Calculated properties

Li4Cl3Br (C2/m), (010) surface, 9.1 Å film by r2SCAN => CBM depth below vacuum 1.2 eV
WMoSe4 (Pmmn, orthorhombic), sheet, 2-layer-thick film by PBE => CBM depth below vacuum 3.8 eV
ZrSnS4 (P2/m, monoclinic), sheet, 2-layer-thick film by PBE+D3(BJ) => CBM depth below vacuum 6.3 eV
(110) zinc-blende SiGe surface (F-43m, cubic), 9.9 Å film with H-terminated surfaces by PBE => CBM depth below vacuum 3.4 eV